Calculated properties

crystal  symmetry  functional  remark  energy of mixing from Sc3AlN4 and In3AlN4 in the Pmmm structure [meV/atom]
ordered Sc$_{0.25}$In$_{0.5}$Al$_{0.25}$N  Pmmm  PBEsol0  doubtful: it includes the strain energy of another functional's geometry  38.35